DFT results

orthorhombic Tb₅CoBi₂ [Pnma] / DFT-r2SCAN / bulk modulus B: 58 GPa
orthorhombic LaB₂O₄F [Pbca] / DFT-r2SCAN / bulk modulus B: 85 GPa
hexagonal Mg₂Co₃Si [P6₃/mmc] / DFT-r2SCAN / bulk modulus B: 126 GPa
Sc6MnSb2 [P-62m] / DFT-r2SCAN / bulk modulus B: 68 GPa
In4Sb2Se9 [P21/m] / r2SCAN+rVV10 / bulk modulus B: 29 GPa
orthorhombic AgMg₂GaTe₄ [Pmn2₁] / DFT-r2SCAN / bulk modulus B: 41 GPa
1H-CaAlSi [P6̄m2] / DFT-r2SCAN / bulk modulus B: 61 GPa
cubic YGe₃ [Pm3̄m] / DFT-r2SCAN / bulk modulus B: 79 GPa
hexagonal YPt₂Zn₃ [P6/mmm] / DFT-r2SCAN / bulk modulus B: 137 GPa
triclinic CrGe₁₅Te₈Se₈ [P1] / DFT-r2SCAN / bulk modulus B: 28 GPa
triclinic Y₁₂Sn₅S₂₈ [P1] / r2SCAN+rVV10 / bulk modulus B: 66 GPa
tetragonal Ba₃Sc₂O₅F₂ [I4/mmm] / DFT-r2SCAN / bulk modulus B: 100 GPa
RaCa7Nb8O24(O2)4 [P1] / DFT-r2SCAN / bulk modulus B: 95 GPa
Fe2(CH4N2S)2(NO)4(S2O3) [P-1] / r2SCAN+rVV10 / bulk modulus B: 17 GPa
orthorhombic MgFe₂O(AsO₄)₂ [Pnma] / r2SCAN+U / bulk modulus B: 68 GPa
rhombohedral Zr₃Al₄C₆ [R3̄m] / DFT-r2SCAN / bulk modulus B: 199 GPa
monoclinic MnGe₂Se₄ [Cc] / DFT-r2SCAN / bulk modulus B: 22 GPa
tetragonal Mg₃Ag₄ [I4/mmm] / DFT-r2SCAN / bulk modulus B: 74 GPa
monoclinic SrGa₂O₄ [P2₁/c] / DFT-r2SCAN / bulk modulus B: 83 GPa
triclinic AgMnPO₄ [P1̄] / r2SCAN+U / bulk modulus B: 87 GPa
tetragonal Hf₅MoSi₄ [P4/m] / DFT-r2SCAN / bulk modulus B: 165 GPa
hexagonal LaPd₂Ga₃ [P6/mmm] / DFT-r2SCAN / bulk modulus B: 113 GPa
PbFCl-type CaBrF [P4/nmm] / DFT-r2SCAN / bulk modulus B: 24 GPa
rhombohedral Ti₃Ni₄ [R3̄] / DFT-r2SCAN / bulk modulus B: 181 GPa